With GGA-PBEsol, we obtain for A15 vanadium-gallium (+1.5% biaxial strain in the (001) plane) a cell volume per atom of 13 Å^3/atom.
Calculations on Zn2Ge (space group Fm-3m) with WC yield a cell volume per atom of 17 Å^3/atom.
With SCAN+rVV10, we obtain for In2SbAs (space group P4/mmm) a cell volume per atom of 25 Å^3/atom.
With PET-OMAD-S+D3(BJ) (machine-learned potential), we obtain for YAgHfS4 (space group Imma) a cell volume per atom of 22 Å^3/atom.